With HSE06, we obtain for Sb on B's site in BN (F-43m) (charge +2) (remark: from a small supercell, whose images affect the defect strongly) a distance from Sb to N (the 4 nearest N) of 1.85 Å and a stretching force constant between Sb and N (the 4 nearest N) of 35.3 eV/Å².